| Formula | Case | Method | Remark | Result |
|---|---|---|---|---|
| an O vacancy near the interface of SiO2 on Si3N4 | 0.2 Å into the amorphous Si3N4 from interface 1, at a site bonded to 2 Si | HSE06 hybrid DFT | one site in one model; the carrier is trapped on other atoms nearby | total spin magnetisation in charge state -1 1 μB; shortest Si–Si internuclear distance across the vacancy with defect charge q = -1 2.42 angstrom; highest Hirshfeld atomic spin density, on Si, q = -1 0.51 μB |
| interstitial H near the interface of SiO2 on Si(001) under 1.5% biaxial compression | 5.7 Å into the amorphous SiO2 from interface 1, bonded to 1 O at charge +1, bonded to 1 Si at charge -1 | HSE06 hybrid DFT | one site in one model | total spin magnetisation in charge state +1 0.00 μB; nearest-neighbour distance of the H atom (H–O), q = +1 1.052 angstrom; atomic charge of H in the intrinsic atomic orbital basis, charge state +1 0.39 e |
| an adatom of H on free-standing monolayer 1T-ZrSe2 | - | HSE06 hybrid DFT | such sites, shapes and spins missed their lab check | total spin moment, charge state +1 0.0 μB; H–Se bond length to the nearest neighbor (q = +1) 1.46 angstrom; height of the H atom above the outermost atomic plane (q = +1) 1.34 angstrom; q_Bader(H), charge state +1 0.00 e; total spin moment, charge state -1 0.0 μB; H–Zr bond length to the nearest neighbor (q = -1) 1.81 angstrom |
| H_i point defect near the interface of a-HfO2 on a-InGaZn4O7 | depth of 1.8 Å in amorphous HfO2 from interface 1, 1 O neighbor(s) in charge state +1, 1 Ga and 1 Zn neighbor(s) in charge state -1 | HSE06 hybrid DFT | one site in one model; its depth differs with its charge | total spin magnetisation in charge state -1 0.00 μB; nearest-neighbour distance of the H atom (H–Zn), q = -1 1.647 angstrom; atomic charge of H in the intrinsic atomic orbital basis, charge state -1 -0.39 e |
| 2H-MoS2 (monolayer, free-standing), defect: V_Mo | - | HSE06 hybrid DFT | may be a broken-symmetry spin state; such sites, shapes and spins missed their lab check | total spin moment, charge state +1 1 μB; total spin moment, charge state 0 0.0 μB |
| N vacancy in the near-interface region of SiO2 on polar-face GaN | 5.9 Å deep in GaN from interface 2, the N-polar (000-1) face of GaN in contact with SiO2, 4-fold Ga coordinated | HSE06 hybrid DFT | one site in one model | total spin magnetisation in charge state 0 1 μB; shortest Ga–Ga internuclear distance across the vacancy with defect charge q = 0 2.89 angstrom; highest Hirshfeld atomic spin density, on Ga, q = 0 0.16 μB |
| O vacancy near the SiO2/Si0.5Ge0.5(001) interface, Si0.5Ge0.5 coherently strained to Si | site in the amorphous SiO2 film, 2.7 Å off interface 1, CN = 2 (Si) | HSE06 hybrid DFT | one site in one model | total spin magnetisation in charge state +1 1 μB; shortest Si–Si internuclear distance across the vacancy with defect charge q = +1 4.36 angstrom; highest Hirshfeld atomic spin density, on Si, q = +1 0.68 μB |
| an O vacancy with added N near the interface of amorphous HfO2 on amorphous In3GaZn2O8 | 2.9 Å into the amorphous In3GaZn2O8 from interface 1 | HSE06 hybrid DFT | one site in one model | total spin magnetisation in charge state +3 2 μB; nearest-neighbour distance of the N atom (N–O), q = +3 1.247 angstrom; atomic charge of N in the intrinsic atomic orbital basis, charge state +3 -0.07 e; highest Hirshfeld atomic spin density, on N, q = +3 1.11 μB |
| Mo atom at an interstitial site inside a suspended 2H-MoSe2 monolayer | - | HSE06 hybrid DFT | the same atoms are lower as another defect; such sites, shapes and spins missed their lab check | total spin moment, charge state +2 0.0 μB; total spin moment, charge state +1 1 μB; total spin moment, charge state 0 0.0 μB |
| Al on In's site with added H near the interface of amorphous Al2O3 on bixbyite In2O3(001) | 1.1 Å into the bixbyite In2O3 from interface 1 | HSE06 hybrid DFT | one site in one model | total spin magnetisation in charge state +1 0.00 μB |
| H_i point defect near the interface of a-ZrO2 on a-SiO2 | host a-SiO2, depth from interface 1: 0.8 Å, bonded neighbors: 1 O at q = +1, 1 Zr at q = -1 | HSE06 hybrid DFT | one site in one model | total spin magnetisation in charge state -1 0.00 μB; nearest-neighbour distance of the H atom (H–Zr), q = -1 1.813 angstrom; atomic charge of H in the intrinsic atomic orbital basis, charge state -1 -0.26 e |
| an O vacancy near the interface of nitrided SiO2 on the polar faces of 4H-SiC | 0.6 Å into the amorphous SiO2 from interface 2, the C face, (000-1), of 4H-SiC against nitrided SiO2, at a site bonded to 1 C + 1 Si | HSE06 hybrid DFT | one site in one model | total spin magnetisation in charge state -2 0.00 μB; min. C-Si distance across vacancy (charge state -2) 4.39 angstrom |
| N on Se's site in free-standing monolayer WSe2 (2H) under 2% biaxial tension | - | HSE06 hybrid DFT | such sites, shapes and spins missed their lab check | total spin moment, charge state -1 0.0 μB; N–W bond length to the nearest neighbor (q = -1) 2.01 angstrom; q_Bader(N), charge state -1 -1.34 e |
| one H2 molecule on free-standing monolayer h-BN with a single N vacancy | the relaxed defect's two sides differ, and one is called the upper, dissociated and chemisorbed | rev-vdW-DF2 on r2SCAN+rVV10 geometries | one such state, which may not be the lowest | net spin magnetisation 1 μB |
| V_O with added H near the a-Al2O3/a-In3GaZn2O8 interface | a-In3GaZn2O8 side of interface 1, d = 2.6 Å | HSE06 hybrid DFT | one site in one model; the passivant doesn't stay bonded at the defect | total spin magnetisation in charge state +1 0.00 μB; nearest-neighbour distance of the H atom (H–O), q = +1 0.969 angstrom; atomic charge of H in the intrinsic atomic orbital basis, charge state +1 0.36 e |
| vacant N site near the junction of Si4O5N2 with the (001) surface of Si | site in the amorphous Si4O5N2 film, 4.1 Å off interface 1, CN = 3 (Si) | HSE06 hybrid DFT | one site in one model | total spin magnetisation in charge state 0 1 μB; shortest Si–Si internuclear distance across the vacancy with defect charge q = 0 2.54 angstrom; highest Hirshfeld atomic spin density, on Si, q = 0 0.66 μB |